According to LDA, a Sc2RuBi(110) slab in P4/mmm (6.9 Å thin film) (remark: doubtful: it includes the strain energy of another functional's geometry) has a specific surface energy of 1.4 J m⁻². According to r²SCAN, a MgNb2S4(100) slab in Pnnm (14.3 Å thin film) has a mean distance to the closest neighbouring atom of 2.465 angstrom, a film thickness t from the outermost nuclear positions of 13.71 angstrom and a minimum nearest-neighbour distance of 2.412 angstrom. According to r²SCAN, Mo2WAl3O12 in C2/m has an average distance from W to its 6 nearest neighbors of 1.926 angstrom and an average distance from Mo to its 6 nearest neighbors of 1.999 angstrom. According to r²SCAN, a W-on-Cd substitution in wurtz-stannite Cu2CdSiS4 (1 out of 4) has an energy of substitution of 4.1 eV.